Simulation summary

Compound	Symmetry	System	Method	Remark	Surface energy [J m-2]
RbKPbSnBr2Cl4	P-1	(11-1) surface	r2SCAN+rVV10	perhaps lowered by a distortion	0.24
Re5 W3 Zr4(001) surface	Pm	-	r2SCAN	-	2.88
Eu1 F1 Ga3 Nb12 O35(110) surface	P1	-	r2SCAN	-	0.58
Al1 Ga1 Ni2(331) surface	Fm-3m	ISPIN = 1	r2SCAN	-	1.72